First-principles data

With HSE06, we obtain for MnS$_{2}$ (manganese disulfide) (No. 205) (on the lattice of MnSe2) a maximum site-projected spin moment of 3.941 μ_B. Experimentally, unstrained MnS2 (Pa-3) has an ordered moment of 5 μB (for Mn, 4.2 K).
Calculations on Mn$_{2}$SnO$_{4}$ (manganese orthostannate) (No. 74) with PBE+U yield a maximum site-projected spin moment of 4.600 μ_B.
With HSE06, we obtain for CrVLi$_{2}$O$_{4}$ (No. 12) a maximum site-projected spin moment of 2.825 μ_B.
With mBJ, we obtain for CdMnTe2 (Cm) (-1.5% biaxial strain in the (001) plane) a maximum site-projected spin moment of 4.301 μ_B.